DFT results

With HSE06 ΔSCF, we obtain for a Zr atom (bonded to 6 O at 2.08 to 2.56 Å; 1.7 Å from the defect's centre; 6.3 Å into the orthorhombic Hf0.5Zr0.5O2 from the interface) at an O vacancy (charge -2; 5.7 Å into the orthorhombic Hf0.5Zr0.5O2 from the interface) in a stack of layer of (100)-oriented o-Hf$_{0.5}$Zr$_{0.5}$O$_2$ with an amorphous SiO$_2$ underlayer (remark: atoms' shifts narrowly missed their lab check; one small model of the interface; the alloy is an ordered stand-in) a core-level Zr 3d binding-energy shift (relative to the same atom without the defect) of -2.65 eV.